Sr2BiInS5 (Cmc21) was studied in DFT (r2SCAN), where its hole mass (harmonic mean over directions) equals 0.691 m_e and its highest zone-centre vibration of the computed cell equals 359.9 cm⁻¹.
Ba2Hf3S8 (C2/m) was studied in MVS, where its hole mass (harmonic mean over directions) equals 1.577 m_e.
Within DFT (r2SCAN), BeGaAlSe4 (I-4) is found to have a hole mass (harmonic mean over directions) of 0.447 m_e.
Within hybrid DFT (HSE06), AlInGa2As3Sb (Amm2) is found to have a hole mass (harmonic mean over directions) of 0.113 m_e.
Within r²SCAN+D3(BJ)-ATM, Na2ThBrCl5 (Cm) (remark: doubtful) is found to have a hole mass (harmonic mean over directions) of 2.876 m_e.
Within DFT (r2SCAN), KNaMg2Ge4O10F2 (C2/m) (remark: doubtful) is found to have a hole mass (harmonic mean over directions) of 3.378 m_e.
AgHg2ScSe4 (I-42m) was studied in SOGGA, where its hole mass (harmonic mean over directions) equals 1.441 m_e.
Within DFT (r2SCAN), AgTlTe (Cmcm) is found to have a hole mass (harmonic mean over directions) of 0.396 m_e and an energy relative to the Pnma structure of 11.64 meV/atom.
Ba4MgTe5 (R-3m) was studied in GAM, where its hole mass (harmonic mean over directions) equals 0.485 m_e.
Within r²SCAN+D3(BJ)-ATM, Ac2Lu2Te3S3 (Cm) is found to have a hole mass (harmonic mean over directions) of 0.508 m_e and an energy of mixing from AcLuS3 and AcLuTe3 in the Cmcm structure of 46.21 meV/atom.
MgSiPAs (Cc) was studied in rMS-RPBEl, where its hole mass (harmonic mean over directions) equals 0.328 m_e.
Ba2Ag2SeTeH2 (P4mm) was studied in SCAN, where its hole mass (harmonic mean over directions) equals 0.696 m_e.
Within DFT-PBEsol, K4CdAs2 (R-3m) is found to have a hole mass (harmonic mean over directions) of 1.877 m_e.
Within DFT (r2SCAN), SrCaSn2S4 (P2/m) is found to have a hole mass (harmonic mean over directions) of 0.337 m_e and a highest zone-centre vibration of the computed cell of 252.5 cm⁻¹.
Within DFT-PBEsol, Cs3KAg2Sb2 (Pm) is found to have a hole mass (harmonic mean over directions) of 1.655 m_e, a shear modulus (Hill average) of 6.60 GPa, a Young's modulus (Hill average) of 17.43 GPa, a highest zone-centre vibration of the computed cell of 193.8 cm⁻¹, an energy of mixing from K2AgSb and Cs2AgSb in the Cmcm structure of 8.573 meV/atom and a Poisson's ratio (Hill average) of 0.321.
Within hybrid DFT (HSE06), Na2TaNbO6 (Imm2) (remark: doubtful) is found to have a hole mass (harmonic mean over directions) of 1.551 m_e.